formula	space group	theory	remark	result
NdGd3Ge4O14	No. 166	DFT (r2SCAN)	4f moments left out; the magnetic order is undecided	highest magnetic moment on any atom 6.80 μ_B; spontaneous magnetization 0.32 T; energy of the lowest non-ferromagnetic order relative to the ferromagnetic state -3 meV per magnetic atom
K6Hf2ZrTe6Cl3	No. 162	r2SCAN+rVV10	-	highest magnetic moment on any atom 0.69 μ_B; spontaneous magnetization 0.00 T; modulus of the electron spin polarization P(E_F) 0.00 %; energy of the lowest non-ferromagnetic order relative to the ferromagnetic state -16 meV per magnetic atom
PaAuSn	P63/mmc	DFT (PBEsol)	the magnetic order is undecided	highest magnetic moment on any atom 0.45 μ_B; spontaneous magnetization 0.00 T; modulus of the electron spin polarization P(E_F) 0.00 %; energy of the lowest non-ferromagnetic order relative to the ferromagnetic state -4 meV per magnetic atom
ZnBeMn2Ga4Mo3O16	No. 156	hybrid DFT (HSE06)	the magnetic order is undecided	highest magnetic moment on any atom 4.16 μ_B; spontaneous magnetization 0.00 T